formula	symmetry	method	remark	result
Ca2H3	P-3m1	r²SCAN+rVV10	-	formation energy -0.6 eV/atom
SnP2S6	R3	r²SCAN+rVV10	without LO-TO splitting	highest zone-center phonon 565 cm-1
Rh7Sc5Pr4O24	P-1	HSE06	4f levels left out	calculated band gap 2.5 eV
HgSrO2	P63/mmc	HSE06, of the electrons alone, at long wavelengths	-	birefringence 0.258; refractive index 1.816